{"compound": "diamond(100)-(2×1), with one H on each dimer atom, after replacing 4.0 H per nm² by Br", "system": "removal of one surface atom as CBr(g), cell area 1.01 nm²", "method": "r2SCAN+rVV10", "remark": "not checked against measurements; an upper bound", "removal energy (at the easiest site found, with any ligands taken from the surface) [eV]": 9.39}
{"compound": "GaAs(110) (initially clean) + 4.4 HCl(ads) per nm²", "system": "removal of one surface atom as GaCl3(g), cell area 1.35 nm²", "method": "r2SCAN+rVV10", "remark": "not checked against measurements; an upper bound", "removal energy (at the easiest site found, with any ligands taken from the surface) [eV]": 3.75}
{"compound": "β-phase Si3N4(10-10) with 4.5 NH2 and 4.5 NH per nm² and 6.0 HCl per nm² adsorbed on it", "system": "removal of one surface atom as NH3(g), cell area 1.32 nm²", "method": "RPBE//r2SCAN+rVV10", "remark": "not checked against measurements; an upper bound", "removal energy (at the easiest site found, with any ligands taken from the surface) [eV]": 0.53}
{"compound": "Si(111)(2×2) + 2.6 I/nm², adsorbed on the bare adatom–rest-atom surface", "system": "removal of one surface atom as SiI2(g), cell area 1.53 nm²", "method": "HSE06//r2SCAN+rVV10", "remark": "not checked against measurements; a rebuilt layer, which a real surface needn't reach; an upper bound", "removal energy (at the easiest site found, with any ligands taken from the surface) [eV]": 4.30}
{"compound": "4H-SiC(0001), with one H on each top Si atom, after adsorbing 12.2 H per nm²", "system": "removal of one surface atom as SiH3(g), 0.98 nm² cell", "method": "RPBE//r2SCAN+rVV10", "remark": "not checked against measurements; a rebuilt layer, which a real surface needn't reach; an upper bound; on the hexagonally stacked one of this polytype's two terraces", "removal energy (at the easiest site found, with any ligands taken from the surface) [eV]": 2.76}
{"compound": "initially bare NiAl(110), after adsorbing 13.0 N per nm²", "system": "removal of one surface atom as Ni(g), 0.92 nm² cell", "method": "rev-vdW-DF2//r2SCAN+rVV10", "remark": "not checked against measurements; a rebuilt layer, which a real surface needn't reach; an upper bound; its electronic state is in doubt; r2SCAN+rVV10's magnetism here may be an artefact", "removal energy (at the easiest site found, with any ligands taken from the surface) [eV]": 5.49}
{"compound": "initially bare MgO(100), after adsorbing 2.8 HBr per nm²", "system": "removal of one surface atom as MgBr2(g), 1.41 nm² cell", "method": "RPBE//r2SCAN+rVV10", "remark": "not checked against measurements; a rebuilt layer, which a real surface needn't reach; an upper bound", "removal energy (at the easiest site found, with any ligands taken from the surface) [eV]": 1.28}
{"compound": "O-adsorbed Rh(111) (θ = 24.1 O/nm², initially adsorbate-free surface)", "system": "removal of one surface atom as RhO2(g), cell area 0.75 nm²", "method": "RPBE//r2SCAN+rVV10", "remark": "not checked against measurements; a rebuilt layer, which a real surface needn't reach; an upper bound; r2SCAN+rVV10's magnetism here may be an artefact", "removal energy (at the easiest site found, with any ligands taken from the surface) [eV]": 3.89}
{"compound": "Ge(100)-(2×1) with singly Cl-capped dimer atoms and 6.3 O/nm² adsorbed", "system": "removal of one surface atom as GeCl(g), cell area 1.28 nm²", "method": "r2SCAN+rVV10", "remark": "not checked against measurements; a rebuilt layer, which a real surface needn't reach; an upper bound", "removal energy (at the easiest site found, with any ligands taken from the surface) [eV]": 3.54}
{"compound": "Si0.5Ge0.5(100) with the buckled-dimer p(2×2) reconstruction, originally bare, with an adsorbed O density of 9.8 atoms nm⁻²", "system": "removal of one surface atom as Si(g), cell area 1.23 nm²", "method": "RPBE//r2SCAN+rVV10", "remark": "not checked against measurements; a rebuilt layer, which a real surface needn't reach; an upper bound; one random arrangement of the alloy", "removal energy (at the easiest site found, with any ligands taken from the surface) [eV]": 4.63}
{"compound": "F-adsorbed Cu(100) (θ = 3.9 F/nm², initially adsorbate-free surface)", "system": "removal of one surface atom as Cu(g), cell area 1.01 nm²", "method": "RPBE//r2SCAN+rVV10", "remark": "not checked against measurements; an upper bound", "removal energy (at the easiest site found, with any ligands taken from the surface) [eV]": 2.99}
{"compound": "Br-adsorbed Ag(111) (θ = 13.9 Br/nm², initially adsorbate-free surface)", "system": "removal of one surface atom as AgBr(g), cell area 0.86 nm²", "method": "rev-vdW-DF2//r2SCAN+rVV10", "remark": "not checked against measurements; a rebuilt layer, which a real surface needn't reach; an upper bound", "removal energy (at the easiest site found, with any ligands taken from the surface) [eV]": 2.14}